Calculated properties

With DFT (PBEsol), we obtain for the band of the symmetric C-H stretch of CH3 bonded to O (3 modes per cell) at the reacting site after the step Hf-O-H* + Ti(OMe)4 → Hf-O-Ti(OMe)3* + MeOH (earlier: HfCl4 binds at O-H and loses Cl as HCl, then H2O replaces the grafted group's Cl with OH, releasing HCl (three times)) on (101) surface of α-cristobalite SiO2 with 4.9 Q³ silanols/nm² (in-plane cell area of 1.6 nm²) (remark: the product may have lower forms) a d_avg of the bonds involved in the stretching mode of 1.105 Å.
Calculations on the band of the Ga-O stretch of O bonded to Ga and Si (one mode per cell) at the reacting site before the step O-H* + O-SiH2(NEt2)* → (O)2SiH2* + HNEt2 (earlier: SiH2(NEt2)2 binds at O-H and loses NEt2 as HNEt2) on a-InGaZnO4 (6.9 OH/nm²) (in-plane cell area of 1.2 nm²) with DFT (PBEsol) (remark: one small patch, and a learned potential made the glass) yield a d_avg of the bonds involved in the stretching mode of 1.809 Å.
Calculations on the band of the antisymmetric N-H stretch of hydrogen-bonded NH2 bonded to Si (one mode per cell) at the reacting site after the step N-H* + HfCl4 → N-HfCl3* + HCl on NH2/NH-terminated amorphous Si3N4 (4.3 NH2/nm², 4.3 NH/nm²) (in-plane cell area of 1.2 nm²) with rev-vdW-DF2 (remark: one small patch, and a learned potential made the glass; the product may have lower forms) yield a d_avg of the bonds involved in the stretching mode of 1.017 Å.
Calculations on the band of the Ge-H stretch of GeH2 bonded to Ge (one mode per cell) at the reacting site after the step Ge2H6(g) → Ge2H5* + H* (at the two atoms of one dimer (bare Ge and bare Ge)) on bare Si(001) slab with the (2×1) reconstruction (in-plane cell area of 2.4 nm²) with DFT (PBEsol) (remark: the product may have lower forms) yield a d_avg of the bonds involved in the stretching mode of 1.550 Å.
Calculations on the band of the C-C stretch of CH bonded to two C and Ru (mixed with the bend of CH bonded to two C and Ru; the highest in wavenumber of 3 such; 2 modes per cell) at the reacting site before the step C5H5* → C5H4* + H* (earlier: Cp is adsorbed alone) on bare ruthenium (0001) substrate (in-plane cell area of 1.0 nm²) with r2SCAN+rVV10 yield a d_avg of the bonds involved in the stretching mode of 1.454 Å, a Cartesian interatomic force constant along the bond of 23.1 eV/Å² and a relative contribution of the named vibration to the band of 61 %.
With r2SCAN+rVV10, we obtain for the band of the antisymmetric C-H stretch of CH3 bonded to Mo and Si (2 modes per cell) at the reacting site after the step SiHMe3 → SiMe3* + H* on bare molybdenum (110) substrate (in-plane cell area of 1.1 nm²) (remark: the product may have lower forms) a d_avg of the bonds involved in the stretching mode of 1.094 Å and a Cartesian interatomic force constant along the bond of 30.2 eV/Å².